Crystal & Symmetry & Case & Functional & Remark & Result \\
\hline
gaseous Ru(PhEt) & - & name: (ethylbenzene)ruthenium & ωB97M-V//ωB97X-D3(BJ) & the singlet is spin-contaminated, so the true gap is probably about twice this & electronic energy of the singlet state with respect to the triplet state 0.31 eV \\
β-N4Si3 & - & substitutional mercury impurity at the silicon site (Hg(Si)), μ_tot(q = -3) = 1 μB, μ_tot(q = -4) = 0 μB & DFT-r2SCAN & it has rearranged away from the named sites; one charge is never the lowest (negative U); an unsure charge correction; such energies were too low in their lab check & vertical photoionisation energy for electron release from charge state -4 1.76 eV; vertical transition energy for radiative hole capture, initial charge state -4 3.23 eV \\
the reaction CH3CH2CH2CH* → CH3CH2CH2C* + H* on Al/Ni-terminated NiAl(110) & - & - & harmonic transition-state theory on optB88-vdW//rev-vdW-DF2 & the same calculation in rev-vdW-DF2 missed its lab check on barriers & log10 of the forward rate constant in s⁻¹ at 200 °C 10.1; log10 of the forward rate constant in s⁻¹ at 300 °C 10.7; log10 of the forward rate constant in s⁻¹ at 400 °C 11.2; common logarithm of the rate constant of the back reaction in s⁻¹ per site, at 300 °C and unit coverages 7.3 \\
alpha-quartz O2Si & - & oxygen interstitial (O(i)), charge -2, C1 symmetry, atom: the defect's O, with 2 Si as neighbours & DFT-r2SCAN & - & single-atom spring constant k_max along the stiffest direction with all other atoms clamped 32.6 eV/Å²; second-largest eigenvalue of the single-atom Hessian (all other atoms frozen) 27.2 eV/Å²; smallest eigenvalue of the on-site force-constant matrix with all other atoms held fixed 5.79 eV/Å² \\
reaction MoH2Cp2* + H* → MoH2(Cp)* + CpH* on Si-terminated tetragonal MoSi2(112) & - & - & RPBE//rev-vdW-DF2 & this method puts whole depositions too far uphill & Δ_rE for separately adsorbed species -1.35 eV \\
Si-H cleavage reaction between the F⁻ anion and silicon in aqueous media (cluster model: Si(SiH3)2(OH)-H) & - & 3 extra explicit H2O, [etchant] = 1 M, associative pathway & ωB97M-V/SMD//B3LYP-D4 & this method missed its lab check & gas-phase electronic component of the free-energy barrier at 25 °C -67.0 kJ/mol; contribution of implicit solvation to the free energy of activation at 25 °C 89.6 kJ/mol; ΔZPVE term in ΔG‡ (25 °C) -0.1 kJ/mol; thermal enthalpy term in the activation free energy at 25 °C -5.5 kJ/mol; -TΔS term in the Gibbs free energy barrier at 25 °C 66.9 kJ/mol \\
gas-phase reaction FeCpI(CO)2 → FeCp(CO)2 + I & - & - & ωB97M(2)//PBE0-D3(BJ) & far from the other functionals & BDE at 298 K 247.0 kJ/mol \\
diamond cubic Si & Fd-3m & interstitial Ru, charge 0, spin 1, about Td symmetry, nucleus: Si with 4 Si at 2.33 to 2.35 Å, 4.79 Å from the atom with the most spin, mean of 4 alike & PBEsol on HSE06 geometries & the isotropic part lacks core polarization & isotropic part of the ²⁹Si hyperfine tensor 3.55 MHz; silicon-29 dipolar hyperfine coupling constant (A∥ − A_iso)/2 0.09 MHz \\
O3 adsorbed on W(110), with half a layer of O in threefold hollows (2×1) & - & coverage 0.88 per nm², reacted: split into 3 × O (on W), 2 O-O bonds opened & r2SCAN+rVV10 & - & net atomic (Bader) charge on the original adsorbate atoms -3.28 e; ΔΦ 0.50 eV \\
amorphous In-Ga-Zn oxide (In:Ga:Zn = 10:1:1) & - & O atom (neighbours In at 2.04 Å (which has 5 O), In at 2.14 Å (5 O), In at 2.17 Å (6 O)), defect-free, quenched sample 4, 1 eV broadening, energy scale calibrated to ZnO's measured peak & LAK with a full core hole on r2SCAN geometries & such values missed their lab check; a learned potential made the glass & O K-edge absorption onset at a cross section of 0.25 Mb 530.83 eV; center of gravity of the O K-edge absorption from 528 to 548 eV 538.38 eV; O K-edge XANES peak energy (peak 1 of 3) 532.3 eV; O K-edge absorption peak energy (2nd of 3 peaks) 540.7 eV; energy of the 3rd of 3 peaks in the O K-edge XAS spectrum 547.0 eV \\
Ruddlesden-Popper Sr2TiO4 with 2 La for Sr and 2 Sc for Ti in 4 formula units & - & lowest arrangement found, stress-free, space group Pc, the ideal Ruddlesden-Popper cell's axes a ≤ b & PBEsol on r2SCAN+rVV10 geometries & not checked against measurements & mean Z*_aa(Sr) 2.38 e; site-averaged b-axis Born effective charge of strontium 2.38 e; mean cc component of the Born effective charge tensor of Sr 2.70 e; mean Z*_aa(La) 3.83 e; site-averaged b-axis Born effective charge of lanthanum 3.83 e; mean cc component of the Born effective charge tensor of La 4.37 e \\
Si2N2O & Cmc21 & Ge on Si's site, charge -1, spin 1/2, about C1 symmetry, nucleus: Ge with 1 O at 1.89 Å and 3 N at 1.89 to 1.95 Å, part of the defect and with the most spin & DFT-HSE06 & this charge is never the stable one & ⁷³Ge quadrupolar coupling constant 29.0 MHz; EFG asymmetry (V_xx − V_yy)/V_zz 0.76; spin density integrated over the atom's Voronoi cell 0.431 electrons; spin-up minus spin-down s occupation in the atom's PAW sphere 0.206 electrons; N_p↑ − N_p↓ in the atom's PAW sphere 0.086 electrons; d-orbital spin population in the atom's PAW sphere 0.013 electrons \\